Computed values

A surface Zr atom (bonded to 6 O, and to N of the adsorbate; 0.8 Å below the adsorbate-free surface's top heavy atom; one of 2 alike) beside intact adsorbed Ta(NMe2)5 on pristine (-111) facet of m-ZrO2 (areal coverage of 0.75 per square nanometer) was studied in HSE06 ΔSCF on r2SCAN+rVV10 geometries (remark: its lab check passed, but had no case like this; partly dissociated, with a bond stretched by over 18%; its calibration, in a metal, may not carry over; less sure for a transition metal in a compound), where its Zr 3d5/2 binding energy (referenced to the vacuum level of the adsorbate-free surface, calibrated to one measured line) equals 186.61 eV. Within r2SCAN ΔSCF on r2SCAN+rVV10 geometries, a Zr atom (bonded to 4 O, and to 3 O of the surface) of intact adsorbed Zr(OMe)4 on α-Al2O3 (0001) (hydroxylated, bridging OH: 15.3 nm⁻²) (areal coverage of 0.73 per square nanometer) (remark: its lab check passed, but had no case like this; its calibration, in a metal, may not carry over; less sure for a transition metal in a compound) is found to have a Zr 3d5/2 binding energy (referenced to the vacuum level of the adsorbate-free surface, calibrated to one measured line) of 185.50 eV. A Zr atom (in C12H33N4Zr; bonded to 4 N, and to 2 O of the surface) of reacted Zr(NEtMe)4 (turned into C12H33N4Zr (with H from the slab, on Ga and O)) on amorphous InGaZnO4 surface at a coverage of 6.9 OH per nm² (areal coverage of 0.43 per square nanometer) was studied in r2SCAN ΔSCF on r2SCAN+rVV10 geometries (remark: its lab check passed, but had no case like this; one small patch, and a learned potential made the glass; the surface is metastable, as it has a lower form; its calibration, in a metal, may not carry over; other products may be lower; less sure for a transition metal in a compound), where its Zr 3d5/2 binding energy (referenced to the vacuum level of the adsorbate-free surface, calibrated to one measured line) equals 185.34 eV. A Zr atom (bonded to 4 N, and to 2 Si of the surface) of intact adsorbed Zr(NEtMe)4 on p(2×2) asymmetric-dimer reconstruction of clean Si(100) (areal coverage of 0.42 per square nanometer) was studied in HSE06 ΔSCF on r2SCAN+rVV10 geometries (remark: its lab check passed, but had no case like this; partly dissociated, with a bond stretched by over 18%; its calibration, in a metal, may not carry over; less sure, as electrons probably drifted into a level that the hole pulls down; less sure for a transition metal in a compound), where its Zr 3d5/2 binding energy (referenced to the vacuum level of the adsorbate-free surface, calibrated to one measured line) equals 185.89 eV. A Zr atom (in C9H17N2Zr; bonded to 2 N and 5 C, and to 2 N of the surface) of the adsorbed product of the step N-H* + ZrCp(NMe2)3 → N-Zr(C5H5)(NMe2)2* + HNMe2 on AlN(10-10) with 1 ML of NH2 on Al and 1 ML of H on N (1 ML = one per top-layer atom of that element) (areal coverage of 1.08 per square nanometer) was studied in HSE06 ΔSCF on r2SCAN+rVV10 geometries (remark: its lab check passed, but had no case like this; its calibration, in a metal, may not carry over; the product may have lower forms; less sure for a transition metal in a compound), where its Zr 3d5/2 binding energy (referenced to the vacuum level of the adsorbate-free surface, calibrated to one measured line) equals 184.32 eV. Within HSE06 ΔSCF on r2SCAN+rVV10 geometries, a Zr atom (in C9H24N3Zr; bonded to 3 N, and to 2 O of the surface) of the adsorbed product of the step O-H* + Zr(NEtMe)4 → O-Zr(NEtMe)3* + HNEtMe on hydroxylated hexagonal La2O3(0001) (10.0 OH/nm²) (areal coverage of 0.83 per square nanometer) (remark: its lab check passed, but had no case like this; one of several forms of this termination; the surface is metastable, as it has a lower form; its calibration, in a metal, may not carry over; the product may have lower forms; a little less sure, as it converged slowly; less sure for a transition metal in a compound) is found to have a Zr 3d5/2 binding energy (referenced to the vacuum level of the adsorbate-free surface, calibrated to one measured line) of 184.02 eV. Within PBEsol ΔSCF on r2SCAN+rVV10 geometries, a Zr atom (bonded to 3 N, H and 2 C, and to W of the surface) of intact adsorbed ZrCp(NMe2)3 on clean W(110) surface (areal coverage of 0.88 per square nanometer) (remark: its lab check passed, but had no case like this; partly dissociated, with a bond stretched by over 18%; its calibration, in a metal, may not carry over; less sure for a transition metal in a compound) is found to have a Zr 3d5/2 core-level binding energy (CLBE, Fermi-level reference, aligned to one measured peak) of 179.84 eV. Within PBEsol ΔSCF on r2SCAN+rVV10 geometries, a Zr atom (in C6H18N3Zr; bonded to 3 N, and to 3 O of the surface) of the adsorbed product of the step Zr(NMe2)4 → Zr(NMe2)3* + NMe2* on pristine (-111) facet of m-HfO2 (areal coverage of 0.76 per square nanometer) (remark: its lab check passed, but had no case like this; its calibration, in a metal, may not carry over; the product may have lower forms; less sure for a transition metal in a compound) is found to have a Zr 3d5/2 binding energy (referenced to the vacuum level of the adsorbate-free surface, calibrated to one measured line) of 186.00 eV. A Zr atom (in a molecule with no bond to the surface; bonded to 4 N) of intact adsorbed Zr(NEtMe)4 on β-Si3N4(0001) termination carrying 6.0 NH2 + 6.0 NH per nm² (areal coverage of 0.67 per square nanometer) was studied in PBEsol ΔSCF on r2SCAN+rVV10 geometries (remark: its lab check passed, but had no case like this; its calibration, in a metal, may not carry over; less sure for a transition metal in a compound), where its Zr 3d5/2 binding energy (referenced to the vacuum level of the adsorbate-free surface, calibrated to one measured line) equals 184.30 eV. A Zr atom (bonded to 4 O, and to O of the surface) of intact adsorbed Zr(OiPr)4 on α-cristobalite SiO2(101) with 4.9 Q³ silanols/nm² (areal coverage of 0.61 per square nanometer) was studied in r2SCAN ΔSCF on r2SCAN+rVV10 geometries (remark: its lab check passed, but had no case like this; its calibration, in a metal, may not carry over; at best metastable, as a reacted form is lower; less sure for a transition metal in a compound), where its Zr 3d5/2 binding energy (referenced to the vacuum level of the adsorbate-free surface, calibrated to one measured line) equals 186.57 eV.